Simulation summary

N1 Ti2 (P42/mnm), Pt dissolved, chemical potentials bounded by the elemental phases or spontaneous vacancy formation, competing compounds not considered
functional: optB86b-vdW on r2SCAN geometries
remark: the same calculation in r2SCAN missed its lab check
activation energy for Ti-vacancy-mediated diffusion at equilibrium under Ti-rich conditions, referenced to the most stable site: 5.93 eV
equilibrium E_a for Ti-vacancy-assisted diffusion from the ground-state site, N-rich: 3.32 eV

Si3 Ti5 (P63/mcm), W dissolved, chemical potentials bounded by the elemental phases or spontaneous vacancy formation, competing compounds not considered
functional: r2SCAN meta-GGA
remark: this method missed its lab check
activation energy for Ti-vacancy-mediated diffusion at equilibrium under Ti-rich conditions, referenced to the most stable site: 6.01 eV
equilibrium E_a for Ti-vacancy-assisted diffusion from the ground-state site, Si-rich: 4.71 eV

B2 Ti1 (P6/mmm), Ru dissolved, chemical potentials bounded by the elemental phases or spontaneous vacancy formation, competing compounds not considered
functional: PBEsol on r2SCAN geometries
remark: the same calculation in r2SCAN missed its lab check; may not be converged with the cell's size; this route is in doubt
activation energy for Ti-vacancy-mediated diffusion at equilibrium under Ti-rich conditions, referenced to the most stable site: 10.70 eV
equilibrium E_a for Ti-vacancy-assisted diffusion from the ground-state site, B-rich: 7.32 eV

N1 Ti1 (Fm-3m), Al dissolved, chemical potentials bounded by the elemental phases or spontaneous vacancy formation, competing compounds not considered
functional: RPBE on r2SCAN geometries
remark: the same calculation in r2SCAN missed its lab check
activation energy for Ti-vacancy-mediated diffusion at equilibrium under Ti-rich conditions, referenced to the most stable site: 5.12 eV
equilibrium E_a for N-vacancy-assisted diffusion from the ground-state site, Ti-rich: 7.02 eV
equilibrium E_a for Ti-vacancy-assisted diffusion from the ground-state site, N-rich: 3.36 eV
activation energy for N-vacancy-mediated diffusion at equilibrium under N-rich conditions, referenced to the most stable site: 12.32 eV

C1 Ti1 (Fm-3m), Cu dissolved, chemical potentials bounded by the elemental phases or spontaneous vacancy formation, competing compounds not considered
functional: PBEsol on r2SCAN geometries
remark: the same calculation in r2SCAN missed its lab check; this route is in doubt
activation energy for Ti-vacancy-mediated diffusion at equilibrium under Ti-rich conditions, referenced to the most stable site: 9.24 eV
equilibrium E_a for Ti-vacancy-assisted diffusion from the ground-state site, C-rich: 7.23 eV

Ru1 Ti1 (Pm-3m), Mo dissolved, chemical potentials bounded by the elemental phases or spontaneous vacancy formation, competing compounds not considered
functional: r2SCAN meta-GGA
remark: this method missed its lab check
equilibrium E_a for Ti-vacancy-assisted diffusion from the ground-state site, Ru-rich: 5.10 eV
activation energy for Ti-vacancy-mediated diffusion at equilibrium under Ti-rich conditions, referenced to the most stable site: 9.51 eV

Si2 Ti1 (Fddd), Ag dissolved, chemical potentials bounded by the elemental phases or spontaneous vacancy formation, competing compounds not considered
functional: PBEsol on r2SCAN geometries
remark: the same calculation in r2SCAN missed its lab check; this route is in doubt
activation energy for Ti-vacancy-mediated diffusion at equilibrium under Ti-rich conditions, referenced to the most stable site: 9.92 eV
equilibrium E_a for Ti-vacancy-assisted diffusion from the ground-state site, Si-rich: 5.94 eV